baddeleyite (ZrO2), O-site F, charge 0, spin 1/2, on the O site with 3 Zr at a mean 2.09 Å, about C1 symmetry, nucleus: Zr with 7 O at 2.03 to 2.29 Å, 3.95 Å from the atom with the most spin
functional: HSE06
net spin on the atom (in its Voronoi cell): 0.026 electrons
net s spin on the atom (in its PAW sphere): 0.002 electrons
net d spin on the atom (in its PAW sphere): 0.020 electrons

NiAl (Pm-3m), Ga on Al's site at the antiphase boundary on (110), with a shift of 1/2[1-11], after sliding sideways from the ideal structure
functional: r²SCAN
Bader charge of Ga (on the site nearest the fault plane): 0.05 e
distance from Ga to its nearest atom (on the site nearest the fault plane): 2.463 Å
Bader charge of Ga (far from the fault): 0.18 e
distance from Ga to its nearest atom (far from the fault): 2.482 Å
relaxation volume (far from the fault): 0.3 Å³

Al2O3/GaN(0001) interface, O atom (bonded to 3 Al at 1.74 to 1.88 Å; 2.7 Å from the defect's centre; 2.9 Å into the amorphous Al2O3 from the interface at the Ga face (0001) of GaN) at an O vacancy (charge 0; 4.8 Å into the amorphous Al2O3 from the interface at the Ga face (0001) of GaN) in a stack
functional: PBEsol ΔSCF on HSE06 geometries
remark: atoms' shifts narrowly missed their lab check; one small model of the interface; the glass has partly ordered
core-level O 1s binding-energy shift (relative to the same atom without the defect): -0.26 eV
initial-state part of the O 1s shift (relative to the same atom without the defect): -0.07 eV
final-state (screening) part of the O 1s shift (relative to the same atom without the defect): -0.19 eV

gas-phase dissociation Hf(NMe2)3(OH)⁺ → Hf(NMe2)3⁺ + OH
functional: ωB97M-V//ωB97X-D3(BJ)
remark: not checked against measurements
dissociation energy at 0 K: 3.99 eV

amorphous indium gallium oxide with an atomic In:Ga ratio of 1:5, O atom (bonded to 3 Ga; 3.13 Å from the defect) at interstitial H (charge +1; as a hydroxyl; nearest metals Ga at 2.3 Å, Ga at 2.4 Å, Ga at 2.5 Å, In at 3.1 Å and In at 3.2 Å)
functional: LAK on r²SCAN geometries
remark: such values missed their lab check; a learned potential made the glass
quadrupole coupling C_Q of ¹⁷O: 4.46 MHz

CH2CH(ads) → CH2C(ads) + H(ads) on TiSi(210) (Si termination, b < c < a setting)
functional: RPBE//rev-vdW-DF2
activation barrier from the adsorbed reactant: 0.89 eV

reaction Ni(Me-amd)* → Ni(CH3NC(CH3)NCH2)* + H* on Ni-terminated δ-Ni2Si(100) (axes b < a < c), Me-amd: N,N'-dimethylacetamidinate
functional: harmonic transition-state theory on RPBE//rev-vdW-DF2
remark: the barrier may be too low, as DFT didn't follow the whole path
log10 of the forward rate constant in s⁻¹ (200 °C): 5.0
log10 of the forward rate constant in s⁻¹ (300 °C): 6.4
log10 of the forward rate constant in s⁻¹ (400 °C): 7.4
log10 of the backward rate constant in s⁻¹ (300 °C, per site at unit coverages): 8.3

amorphous indium gallium oxide with an atomic In:Ga ratio of 1:1, O atom (bonded to 2 In and 2 Ga; 3.35 Å from the defect) at interstitial H (charge -1; as a hydroxyl; nearest metals Ga at 2.6 Å, In at 2.6 Å, In at 2.6 Å, In at 2.7 Å and In at 3.2 Å)
functional: r²SCAN
remark: not checked against measurements; a learned potential made the glass; it may ionize in a larger cell; metals trap two of the electrons, and in HSE06 such forms are almost never as stable as charge +1; without the cell's charged background, about 0.2 eV higher per unit of positive charge; with the core hole its sign may differ
initial-state O 1s binding-energy shift (relative to its element's mean in the defect-free film): 0.09 eV
initial-state O 1s binding-energy shift (relative to the same atom without the defect): -0.38 eV